Simulation summary

According to r²SCAN, L12 YPt3 (Pm-3m) (+2% biaxial strain in the (001) plane) has a density of states within about 0.2 eV of the Fermi level of 0.677 states/eV per atom, a mean Fermi velocity of 4.138 10⁵ m/s, a Drude plasma energy (mean over directions) of 4.881 eV, a Drude plasma energy (in the basal plane) of 4.788 eV, a Drude plasma energy (along c) of 5.061 eV and a resistivity times mean free path, ρλ (mean over directions) of 11.38 10⁻¹⁶ Ω m².

According to PW91, delta-Ni2Al3 (under uniaxial strain of +3% in the [0001] direction, other dimensions fixed) has a density of states within about 0.2 eV of the Fermi level of 0.276 states/eV per atom and a uniaxial stress, positive in tension of 7.684 GPa.

According to PBEsol, trigonal Zn2SrSb2 (P-3m1) (biaxially strained by +3% in the (0001) plane) (remark: doubtful) has a density of states within about 0.2 eV of the Fermi level of 0.073 states/eV per atom.

At the PBEsol level, tetragonal CoRuSi2 (P4/mmm) shows a density of states within about 0.2 eV of the Fermi level of 0.457 states/eV per atom, a mean Fermi velocity of 3.894 10⁵ m/s, a shear modulus (Hill average) of 89.19 GPa, a Young's modulus (Hill average) of 239.6 GPa, an elastic constant C11 of 391.0 GPa and an elastic constant C12 of 203.7 GPa.